Simulation summary

At the r²SCAN level, an O atom (bonded to 2 In and 1 Zn; 3.81 Å from the defect) at an O vacancy holding one H (charge -1; as H on metal; the missing O was bonded to 2 In, 1 Ga and 1 Zn; nearest metals Zn at 1.6 Å, In at 2.0 Å, In at 2.7 Å, Ga at 3.3 Å and Zn at 3.4 Å) in amorphous InGaZnO4 with a low mass density of 5.53 g cm⁻³ (remark: such values missed their lab check; a learned potential made the glass; metals trap two of the electrons, and in HSE06 such forms are almost never as stable as charge +1; includes a lasting rearrangement of the glass) shows a ¹⁷O C_Q of 4.38 MHz and a quadrupole asymmetry parameter η of 0.48.